Calculated properties

According to r2SCAN, Zr5MoRh4 [P4/mmm] has a reflectance (450 nm) of 46 %, a reflectance (550 nm) of 49 %, a reflectance (633 nm) of 56 % and a reflectance (650 nm) of 57 %. At the r2SCAN level, Ca₂Cu₃Si [Cm, monoclinic] shows a reflectance (450 nm) of 55 %, a reflectance (550 nm) of 57 %, a reflectance (633 nm) of 58 % and a reflectance (650 nm) of 58 %. At the r2SCAN level, Ba2AuZnGe2 [P-6m2] shows a reflectance (450 nm) of 27 %, a reflectance (550 nm) of 50 %, a reflectance (633 nm) of 51 % and a reflectance (650 nm) of 50 %. At the r2SCAN level, Cs2Au2Cd3 [C2/m] shows a reflectance (450 nm) of 55 %, a reflectance (550 nm) of 53 %, a reflectance (633 nm) of 59 % and a reflectance (650 nm) of 59 %. At the r2SCAN level, Ba2RhAgIn6 [P-3m1] shows a reflectance (450 nm) of 56 %, a reflectance (550 nm) of 47 %, a reflectance (633 nm) of 53 % and a reflectance (650 nm) of 52 %. At the r2SCAN level, CoPt3 [R-3m] shows a reflectance (450 nm) of 65 %, a reflectance (550 nm) of 69 %, a reflectance (633 nm) of 73 % and a reflectance (650 nm) of 74 %. According to r2SCAN, BaYAu2Ge2 [P-3m1] has a reflectance (450 nm) of 39 %, a reflectance (550 nm) of 49 %, a reflectance (633 nm) of 54 % and a reflectance (650 nm) of 53 %. At the r2SCAN level, BaCaPdAg [R3m, rhombohedral] shows a reflectance (450 nm) of 48 %, a reflectance (550 nm) of 47 %, a reflectance (633 nm) of 60 % and a reflectance (650 nm) of 61 %. According to r2SCAN, Ba₂HfIrO₆ [Fm3̄m, cubic] has a reflectance (450 nm) of 18 %, a reflectance (550 nm) of 16 %, a reflectance (633 nm) of 13 % and a reflectance (650 nm) of 13 %. According to r2SCAN, ordered BaIn₀.₅Al₃.₅ [P4̄m2, tetragonal] has a reflectance (450 nm) of 65 %, a reflectance (550 nm) of 61 %, a reflectance (633 nm) of 60 % and a reflectance (650 nm) of 60 %. According to r2SCAN, Zr₂MnFe₃ [P6₃/mmc, hexagonal] has a reflectance (450 nm) of 55 %, a reflectance (550 nm) of 59 %, a reflectance (633 nm) of 59 % and a reflectance (650 nm) of 59 %. According to r2SCAN, Sr₂PdP₂ [C2/m, monoclinic] has a reflectance (450 nm) of 30 %, a reflectance (550 nm) of 32 %, a reflectance (633 nm) of 33 % and a reflectance (650 nm) of 33 %.